Simulation summary

According to r²SCAN, Ni4Zn3Ga2 (space group C2/m) has an electronic density of states at the Fermi level N(E_F) of 0.35 per eV per atom. At the r²SCAN level, Zr2NbPd9 (space group P4/mmm) shows an electronic density of states at the Fermi level N(E_F) of 0.49 per eV per atom.